Calculated properties

- AgCo2Hf (P4/mmm): rVV10 mean density of states in a window of roughly ±0.2 eV centred on E_F 0.729 states/eV per atom, Fermi velocity averaged over the Fermi surface 2.091 10⁵ m/s, spin polarisation near the Fermi level -85.67 %, maximum site-projected spin moment 0.568 Bohr magnetons
- Se4Te2Zr3 (P-3m1): DFT-LDA mean density of states in a window of roughly ±0.2 eV centred on E_F 0.233 states/eV per atom
- AsCa2Rh3 (R-3m), +0.5% isotropic strain within the (0001) plane: hybrid DFT (HSE06) mean density of states in a window of roughly ±0.2 eV centred on E_F 0.386 states/eV per atom, strain energy per atom 0.641 meV atom⁻¹, mean biaxial stress (tension positive) 1.032 GPa
- AgIrRu2 (Pmmm): DFT (PBEsol) mean density of states in a window of roughly ±0.2 eV centred on E_F 1.127 states/eV per atom, Fermi velocity averaged over the Fermi surface 3.518 10⁵ m/s, Hill shear modulus 133.4 GPa, E_VRH 338.8 GPa, Poisson's ratio (Voigt–Reuss–Hill average) 0.270, longitudinal sound speed in the polycrystalline material 5.389 km s⁻¹
- CuNb (P4/mmm), constrained to the NbPt lattice: r2SCAN+SOC mean density of states in a window of roughly ±0.2 eV centred on E_F 0.912 states/eV per atom, Fermi velocity averaged over the Fermi surface 4.996 10⁵ m/s
- Ir2Mn (Cmmm): DFT-LDA mean density of states in a window of roughly ±0.2 eV centred on E_F 1.126 states/eV per atom, spin polarisation near the Fermi level -5.14 %, maximum site-projected spin moment 0.537 Bohr magnetons
- CsCl-type RuSi (Pm-3m), +3.38% shear strain between [110] and [001]: SCAN mean density of states in a window of roughly ±0.2 eV centred on E_F 0.094 states/eV per atom, strain energy per atom 5.220 meV atom⁻¹, shearing stress (τ) 3.723 GPa
- TiMoAlN (P-6m2): DFT (r2SCAN) mean density of states in a window of roughly ±0.2 eV centred on E_F 0.502 states/eV per atom
- Ti3Al (Pmmn): HISS mean density of states in a window of roughly ±0.2 eV centred on E_F 0.482 states/eV per atom
- P2PdW (P63/mmc), constrained to the NiWP2 lattice: DFT (PBEsol) mean density of states in a window of roughly ±0.2 eV centred on E_F 0.234 states/eV per atom
- CuNiSb (P4/nmm): vdW-DF2 mean density of states in a window of roughly ±0.2 eV centred on E_F 0.664 states/eV per atom
- niobium(II) oxide (NbO) (R-3m): DFT (PBEsol) mean density of states in a window of roughly ±0.2 eV centred on E_F 0.455 states/eV per atom, Fermi velocity averaged over the Fermi surface 7.431 10⁵ m/s